{"formula": "CoNiTe4", "sg": "C2/m", "case": "(010) face, 5.7 Å thick film", "xc": "AM05", "density of states within about 0.2 eV of the Fermi level [states/eV per atom]": 0.860}
{"formula": "MgAl2O4 (magnesium aluminium oxide)", "sg": "I41/amd", "case": "Te substituting for Al, 1 in every 8 substituted", "xc": "TASK", "net spin moment of the cell [μB]": 0.994, "largest spin moment on one atom [μB]": 0.423}